Computed values

According to r2SCAN, NiGe (space group P6/mmm) has a calculated band gap of 0.00 eV.
According to HSE06, YLa₃O (space group Pm3̄m) has a calculated band gap of 0.00 eV.
According to HSE06, Rb₂InGaAs₂H₂ (space group P3m1) (m/n superlattice, m = 1, n = 1) has a calculated band gap of 1.04 eV.
At the PBEsol0 level, RbScS₂ (space group R3m) shows a calculated band gap of 3.58 eV.
According to BEEF-vdW, Ni₂CuAuSn₈ (space group P4/mmm) (m/n superlattice, m = 1, n = 1) has a calculated band gap of 0.00 eV.
According to BLYP, Mo₆MgCd (space group P4̄m2) (m/n superlattice, m = 2, n = 2) has a calculated band gap of 0.00 eV.
According to HSE03, Ta₂Si (space group I4/mcm) has a calculated band gap of 0.00 eV. Measurements on it find a band gap of 0 eV (metallic, no gap).
According to r2SCAN, SrAuSn₂ (space group Cmcm) has a calculated band gap of 0.00 eV.
At the LDA level, FeCo₂Zn (space group Fm3̄m) shows a calculated band gap of 0.00 eV.
At the PBEsol level, Ba₂TaNbO₆ (space group Pmma) (m/n superlattice, m = 2, n = 2) shows a calculated band gap of 0.00 eV.
According to HSE06, PbSnSSe (space group Cm) has a calculated band gap of 1.23 eV.
At the PBEsol+SOC level, Ce₂AgAuGe₂ (space group P3m1) (m/n superlattice, m = 1, n = 1) shows a calculated band gap of 0.00 eV.